According to r²SCAN with HSE06 band edges, Ge on Zr's site in ZrO2 (space group Pca21) (remark: such peaks were too low in GaN) has an emission peak if radiative (hole capture at charge -2) of 2.34 eV.
According to r²SCAN with HSE06 band edges, S replacing F (SF) in alpha-calcium fluoride (remark: such peaks were too low in GaN; this method missed its lab check on levels) has an emission peak if radiative (hole capture at charge -1) of 3.42 eV.
According to r²SCAN with HSE06 band edges, vanadium replacing Ga in beta-gallium oxide (Wyckoff letter i, multiplicity 4, bonded to 6 O, mean bond length 2.00 Å) (remark: such peaks were too low in GaN; this method missed its lab check on levels) has an emission peak if radiative (hole capture at charge 0) of 1.82 eV.
According to r²SCAN with HSE06 band edges, substitutional Pd (PdC) in cubic diamond (carbon) (remark: such peaks were too low in GaN) has an emission peak if radiative (electron capture at charge +1) of 2.51 eV.
At the r²SCAN+rVV10 with HSE06 band edges level, a Mo interstitial (Moᵢ) in zinc blende indium phosphide (space group F4̄3m) (remark: a lower state may be missing; such peaks were too low in GaN) shows an emission peak if radiative (electron capture at charge +2) of 0.64 eV.
According to r²SCAN with HSE06 band edges, Rh replacing Zn (RhZn) in wurtzite zinc oxide (space group P6₃mc) (remark: such peaks were too low in GaN) has an emission peak if radiative (hole capture at charge 0) of 0.73 eV.
According to r²SCAN with HSE06 band edges, C replacing N (CN) in β-silicon nitride (space group P6₃/m) (2c site, 3-fold coordinated by silicon, average site–Si distance 1.73 Å) (remark: such peaks were too low in GaN; this method missed its lab check on levels) has an emission peak if radiative (electron capture at charge 0) of 2.31 eV.
According to r²SCAN with HSE06 band edges, Na on Y's site in rhombohedral YOF (space group R-3m) (remark: a charge may not be stable; such peaks were too low in GaN) has an emission peak if radiative (electron capture at charge -1) of 3.76 eV.